Computed values

## ring-opening reaction of cyclo[C(CH2CH3)(O)CHCHCHCH]* to adsorbed CH3CH2C(O)CHCHCHCH over Mo(110)
RPBE//rev-vdW-DF2 results
remark: not checked against measurements
ΔE of reaction with adsorbates at infinite separation: -0.30 eV

## amorphous HfO2 surface bearing 6.7 OH groups per nm², reaction Si(nBu)(OH)3 → C4H11O3Si* + H* (by O-H scission; Si(nBu)(OH)3 = butyltrihydroxysilane), surface cell area 1.19 nm²
r²SCAN+rVV10 results
remark: not checked against measurements; one patch of a glass that a learned potential made; other bonds change too; the product is barely a minimum
ΔE_rxn (separated reactants → adsorbed products): -1.72 eV

## reaction Ru(EtCp)(dmpd)* → Ru(EtCp)* + dmpd* on Ru(10-11), dmpd: 2,4-dimethylpentadienyl
optB88-vdW//rev-vdW-DF2 results
remark: this method puts whole depositions too far uphill
ΔE of reaction with adsorbates at infinite separation: -3.33 eV

## methylated a-SiO2 (SiOCH model) with 2.8 Si-CH3 and 1.4 OH per nm², reaction O-H* + SiH3(NSi2H6) → O-SiH3* + disilazane, surface cell area 1.45 nm²
ωB97M-V//r²SCAN+rVV10 with a CCSD(T) cluster correction results
remark: not checked against measurements; one patch of a glass that a learned potential made; the slab may have a lower form
ΔE_rxn (separated reactants → adsorbed products): -1.02 eV
reaction energy between isolated reactants and isolated products: -0.61 eV
desorption energy E_des of the gas-phase product: 0.41 eV